We ran HSE06 hybrid DFT on orthorhombic BeZnSe$_2$ (Pmc2$_1$, no. 26) and found that its computed bandgap energy is 3.53 eV.